With mBJ, we obtain for PbZn₂Na₂K₂Ge (space group Pmmn) a calculated excess of the least direct gap over the band gap in mBJ of 0.03 eV.
With mBJ, we obtain for SbSiI₇ (space group P3̄) a calculated excess of the least direct gap over the band gap in mBJ of 0.04 eV.
With mBJ, we obtain for K2PtAs2 (space group Cmcm) a calculated excess of the least direct gap over the band gap in mBJ of 0.05 eV.
With mBJ, we obtain for SnCs₂GeI₆ (space group Fm3̄m) a calculated excess of the least direct gap over the band gap in mBJ of 0.00 eV.
Calculations on BiBaNa (space group P6̄2m) with mBJ yield a calculated excess of the least direct gap over the band gap in mBJ of 0.00 eV.
With mBJ, we obtain for Sc₃Rb₅Sb₂Se₁₀ (space group C2/m) a calculated excess of the least direct gap over the band gap in mBJ of 0.00 eV.
Calculations on rhombohedral perovskite AlBiO₃ with mBJ yield a calculated excess of the least direct gap over the band gap in mBJ of 0.02 eV.
Calculations on NiK₂As₂ (space group Cmcm) with mBJ yield a calculated excess of the least direct gap over the band gap in mBJ of 0.06 eV.
Calculations on MoLi₃NaO₅ (space group P1̄) with mBJ yield a calculated excess of the least direct gap over the band gap in mBJ of 0.02 eV.
Calculations on CsInBr3 (space group I4/m) with mBJ yield a calculated excess of the least direct gap over the band gap in mBJ of 0.51 eV.
With mBJ, we obtain for SnBaLi₂S₄ (space group I4̄2m) a calculated excess of the least direct gap over the band gap in mBJ of 0.00 eV.
With mBJ, we obtain for BiTlCs₂F₆ (space group Fm3̄m) a calculated excess of the least direct gap over the band gap in mBJ of 0.00 eV.
Calculations on SnCdCs₂ (space group Cmcm) with mBJ yield a calculated excess of the least direct gap over the band gap in mBJ of 0.00 eV.
With mBJ, we obtain for Rh2GeS3 (space group P21) a calculated excess of the least direct gap over the band gap in mBJ of 0.41 eV.